Within GGA-PBEsol, H atoms dispersed at random in the lattice interstices of cubic scandium trialuminide (Pm-3m) (defect-to-lattice-site ratio 2.9:100, DFT site search used to set the initial position) (remark: the interstitials may not be on their most stable site) is found to have a change in energy per interstitial (if begun instead on the site that a learned potential chose) of 0.05 eV.